We ran r2SCAN+rVV10//rev-vdW-DF2 on transfer of H from adsorbed Mo((CH3)3CN)2Cl2 to the surface, giving Mo(CH3C(CH2)(CH3)N)((CH3)3CN)Cl2* and H*, on Mo(110) carrying 11.4 Si per nm² (1.75 nm² cell) (remark: the same calculation in rev-vdW-DF2 missed its lab check on clean surfaces' barriers; the surface itself rearranges; an adsorbed state may be short-lived) and found that its reaction barrier measured from the adsorbed reactant is 1.76 eV.